Computed values

SCAN predicts that the (110) H1 N1 Sr1 surface (space group Cmcm, no. 63) (d_slab = 12.0 Å) (remark: doubtful: it includes the strain energy of another functional's geometry) has an E_surf of 0.57 J m⁻².

r²SCAN+SOC predicts that the (11-20) iridium monoboride surface (space group P-6m2, no. 187) (d_slab = 10.6 Å) has an E_surf of 2.31 J m⁻².

DFT (r2SCAN) predicts that the (110) Al1 Co1 Ir1 V1 surface (space group F-43m, no. 216) (d_slab = 8.3 Å) (remark: doubtful: it includes the strain energy of another functional's geometry) has an E_surf of 2.43 J m⁻².

r²SCAN+D4 predicts that the (11-20) As2 In5 N3 surface (space group R-3m, no. 166) (d_slab = 5.2 Å) (remark: doubtful: it includes the strain energy of another functional's geometry) has an E_surf of 0.89 J m⁻².

hybrid DFT (HSE06) predicts that the (100) Ir2 P2 Y1 surface (space group P4/nmm, no. 129) (d_slab = 6.1 Å) (remark: doubtful: it includes the strain energy of another functional's geometry) has an E_surf of 1.47 J m⁻².

DFT (r2SCAN) predicts that the (110) Au1 S4 V2 surface (space group Imm2, no. 44) (d_slab = 6.1 Å) has an E_surf of 0.97 J m⁻².

DFT (r2SCAN) gives the (001) Ge2 Mo1 Si4 Ti2 surface (space group C222, no. 21) (d_slab = 13.1 Å) an E_surf of 2.09 J m⁻².

r²SCAN+rVV10 predicts that the (100) As2 Au1 Pd1 Sr1 surface (space group P4/nmm, no. 129) (d_slab = 6.7 Å) has an E_surf of 0.96 J m⁻².

vdW-DF gives the (010) Ir2 Ti1 surface (space group Cmmm, no. 65) (d_slab = 11.8 Å) an E_surf of 2.95 J m⁻².

r²SCAN+rVV10 gives the (110) Cu1 Ni1 Ru2 surface (space group P4/mmm, no. 123) (d_slab = 9.0 Å) an E_surf of 2.99 J m⁻².

r²SCAN+SOC predicts that the (110) Ru2 V1 Zn1 surface (space group Fm-3m, no. 225) (d_slab = 8.4 Å) (remark: doubtful: it includes the strain energy of another functional's geometry) has an E_surf of 2.42 J m⁻².

DFT (r2SCAN) predicts that the (001) Hg1 K1 Se1 surface (space group C2/m, no. 12) (d_slab = 14.5 Å) has an E_surf of 0.17 J m⁻².

DFT (r2SCAN) gives the (11-20) Al1 N2 Si1 Ti4 surface (space group P-6m2, no. 187) (d_slab = 7.4 Å) an E_surf of 2.29 J m⁻².

DFT (r2SCAN) predicts that the (100) Ga1 La2 Ni2 surface (space group Cmmm, no. 65) (d_slab = 7.9 Å) has an E_surf of 1.13 J m⁻².

hybrid DFT (HSE06) predicts that the (101) Cr1 Ir1 surface (space group P4/mmm, no. 123) (d_slab = 8.6 Å) (remark: doubtful: it includes the strain energy of another functional's geometry) has an E_surf of 2.70 J m⁻².

DFT-PBEsol gives the (100) Nb1 Pd8 surface (space group I4/mmm, no. 139) (d_slab = 8.2 Å) an E_surf of 2.15 J m⁻².